Calculated properties

## (101)-oriented α-cristobalite SiO2 with a single-silanol surface concentration of 4.9 × 10¹⁴ cm⁻², surface O atom (bonded to Si, and to Hf of the adsorbate; 0.4 Å below the adsorbate-free surface's top heavy atom) beside the adsorbed product of the step O-Hf(NEtMe)3* + glycol → O-Hf(NEtMe)2(OCH2CH2OH)* + HNEtMe (earlier: Hf(NEtMe)4 binds at O-H and loses NEtMe as HNEtMe), at a coverage of 0.61/nm²
HSE06 ΔSCF on r2SCAN+rVV10 geometries results
remark: its lab check passed, but had no case like this; the product may have lower forms
O 1s core-level binding energy (CLBE, from the surface's pre-adsorption vacuum level, aligned to one measured peak): 536.36 eV
XPS chemical shift of O 1s from the substrate component: -1.60 eV